DFT results

wurtzite AlN (P6$_3$mc), Mg$_\text{Al}$-Zr$_\text{Al}$, charge +1, spin 1/2, about Cs symmetry, nucleus: Al with 4 N at 1.87 to 1.91 Å, 1.91 Å from the atom with the most spin / hybrid DFT (HSE06) / ²⁷Al quadrupolar coupling constant 5.54 MHz / nuclear quadrupole coupling asymmetry η 0.43 / site spin magnetisation (Voronoi-cell integration) -0.004 electrons / spin-up minus spin-down s occupation in the atom's PAW sphere -0.003 electrons / p-orbital spin population in the atom's PAW sphere -0.005 electrons / d contribution to the site's PAW-sphere spin magnetisation 0.004 electrons
alpha-Al$_2$O$_3$ (R-3c), Au$_\text{i}$, charge 0, spin 1/2, about C1 symmetry, nucleus: Al with 5 O at 1.77 to 1.99 Å, 2.41 Å from the atom with the most spin / PBEsol on HSE06 geometries (remark: this charge is never the stable one; the sign means little, as η is near 1) / ²⁷Al quadrupolar coupling constant 5.67 MHz